a-Al2O3 with OH coverage of 7.2 nm⁻², W atom (in C12H31N4W; bonded to 4 N, and to O of the surface) of reacted W(NtBu)2(NMe2)2 (turned into C12H31N4W (with H from the slab, on O)), coverage 0.45 × 10¹⁴ cm⁻²
functional: PBEsol ΔSCF on r2SCAN+rVV10 geometries
remark: its lab check passed, but had no case like this; one small patch, and a learned potential made the glass; the surface is metastable, as it has a lower form; its calibration, in a metal, may not carry over; other products may be lower; less sure for a transition metal in a compound
core-level W 4f7/2 binding energy (from the vacuum level of the adsorbate-free surface, calibrated to one measured line): 38.47 eV

bare (-111) surface of monoclinic HfO2, reaction MoF6 → MoF5* + F* (dissociative adsorption), in-plane supercell area 1.31 nm²
functional: transition-state theory on HSE06-D3(BJ)//r2SCAN+rVV10
remark: r2SCAN+rVV10 missed its lab check on barriers; a higher saddle may lie on the way; a lower path may exist; the saddle covers only a later part of the step
log10 of the rate constant of crossing the barrier in s⁻¹ (from the start of the path, 100 °C): 0.1
log10 of the rate constant of crossing the barrier in s⁻¹ (from the start of the path, 200 °C): 2.6
log10 of the rate constant of crossing the barrier in s⁻¹ (from the start of the path, 300 °C): 4.2
log10 of the rate constant of crossing the barrier in s⁻¹ (from the start of the path, 400 °C): 5.4